Computed values

1. Sc2CO (space group P-6m2, no. 187): DFT (r2SCAN) calculated energy band gap 0.00 eV
2. GdSnI8O23Cl (space group P1, no. 1): r2SCAN+rVV10 bulk modulus K 39 GPa
3. TaIr3Al2 (space group Pmma): DFT (r2SCAN) cell volume per atom 14.6 Å3/atom
4. neodymium pyrogermanate (space group Fd-3m, no. 227): DFT (r2SCAN) crystal density 6.90 g cm⁻³, formation energy ΔE_cp relative to the most competing phases 75 meV atom⁻¹; vs expt.: Nd2Ge2O7 (phase not stated): density = 6.16 g/cm³
5. Cu23ZnAs7PoS32 (space group Cm, no. 8): hybrid DFT (HSE06) crystal density 4.53 g cm⁻³, formation energy ΔE_cp relative to the most competing phases 20 meV atom⁻¹
6. AgCdBeAlS4 (space group Pc, no. 7): r2SCAN+rVV10 cell volume per atom 19.9 Å3/atom
7. Ag9Cu3V4O16 (space group P1, no. 1): DFT (r2SCAN) ΔH_f -1.30 eV per atom
8. T-yttrium tantalate: hybrid DFT (HSE06) calculated energy band gap 6.09 eV; vs expt.: YTaO4 (phase not stated): optical gap = 5.0 eV (luminescence excitation spectrum)
9. CsSc10Te12 (space group P2/m, no. 10), species: Cs, start: crystal: DFT (r2SCAN) (remark: the crystal is unstable) mean energy to give off all its Cs as a solid 0.61 eV per Cs atom
10. HfZrPd (space group P4/nmm, no. 129): DFT (PBEsol) crystal density 10.87 g cm⁻³, formation energy ΔE_cp relative to the most competing phases 60 meV atom⁻¹, DOS at E_F 0.77 per eV per atom
11. Tl2AgAuHfTe4 (space group Pccm, no. 49): DFT (r2SCAN) magnetic moment 0.00 Bohr magnetons per atom
12. Na4GaVN4 (space group P21212, no. 18): DFT (r2SCAN) G 37 GPa, modulus of elasticity 95 GPa
13. CdSb2 (space group I4122): r2SCAN+rVV10 ΔH_f -0.04 eV per atom
14. LiAc3GeTe3 (space group I4132, no. 214): r2SCAN+rVV10 ΔH_f -1.52 eV per atom
15. Ba3Hf5O13 (space group I-4m2, no. 119): DFT (r2SCAN) G 86 GPa, modulus of elasticity 222 GPa
16. SrLaMgFeO5 (space group P4mm, no. 99): hybrid DFT (HSE06) calculated energy band gap 3.69 eV